We ran r2SCAN on the Mo Σ7(123) GB with interstitial S at site 1 and substitutional O at the compressed site (2× supercell) and found that its energy of segregation per defect is -2.21 eV, its GB energy is 0.116 J m-2, its excess volume is 0.767 angstrom and its specific GB resistivity γ is 1.016 fΩ m². When atomic oxygen on the Co(0001) surface is calculated with RPA (VASP), the adsorption energy of atomic oxygen at 1/4 monolayer coverage is -2.73 eV and the differential adsorption energy of oxygen on going from 1/4 to 1/2 monolayer is -1.64 eV. We ran kinetic Monte Carlo on r²SCAN (our DFT code) on the O/Mo(110) system after a total O2 exposure of 30 L at T = 450 K and found that its O coverage is 0.46 ML. When the nitrogen jump along Si¹⁺–B–Al with boron on the oxygen site and aluminum on the Si³⁺ site at the +8.5%-strained Si(001)/SiO2 interface (model B, across the 167° Si–O–Si bridge at site 31) is calculated with PET-MAD (a learned potential), the net energy change on hopping is -0.391 eV and the E_m is 1.50 eV. We ran PET-MAD (a learned potential) on S migration along O-Si⁴⁺-O at the Si(001)/SiO2 interface under +6.0% strain (model B, around site 32, Si-O-Si angles 157° and 152°) and found that its net energy change on hopping is 0.494 eV and its E_m is 1.44 eV. When oxygen on the (0001) face of scandium subjected to +0.8% strain is calculated with PET-MAD (a learned potential), the adsorption energy of atomic oxygen at 1/4 monolayer coverage is -7.58 eV, the differential adsorption energy of oxygen on going from 1/4 to 1/2 monolayer is -7.22 eV, the oxygen adsorption energy for the coverage step from 1/2 to 1 ML is -7.21 eV and the perpendicular O–substrate stretch at θ = 1/4 ML is 395 cm^-1. When B diffusion along the Si³⁺-Si³⁺-O path at the Si(001)/SiO2 interface (model B, entry 2, Si-Si bond length 2.26 Å, Si-O-Si bond angle 125°) is calculated with HSE06, the E_f (relative to the atom in c-Si) is 4.13 eV, the net energy change on hopping is -2.57 eV and the E_m is 0.291 eV. When Si hopping along O-Si⁴⁺-S(for O) at a Si(001)/SiO2 interface, model A (around 32: Si-O-Si 167° and 165°) at -5.0% strain is calculated with HSE06, the E_f (relative to the atom in c-Si) is 4.63 eV and the E_m is 0.0416 eV. When a Σ19(331) grain boundary in Rh with substitutional Cl at the loose site is calculated with PET-MAD (a learned potential), the energy of segregation per defect is -2.00 eV, the GB energy is -0.825 J m-2 and the excess volume is 1.21 angstrom. When a Σ5 twist (100) grain boundary in Cu with its roomy atom taken out and its tight atom taken out, in a 2-fold cell is calculated with PET-MAD (a learned potential), the energy of segregation per defect is 0.0473 eV, the GB energy is 1.43 J m-2 and the excess volume is 0.553 angstrom. We ran r²SCAN (our DFT code, on a learned potential's structure) on the Ru (10-11) grain boundary with substitutional S at the tight site in a 2-fold supercell and found that its specific GB resistivity γ is 0.6509 fΩ m². We ran PET-MAD (a learned potential, unrelaxed) on a-Ti0.50Si0.50/Si contact sample #28 with Si-site Se in the film (site #11, neighbors 7 × Ti, 2 × Si) and found that its segregation energy ΔE_seg vs. bulk is -0.708 eV.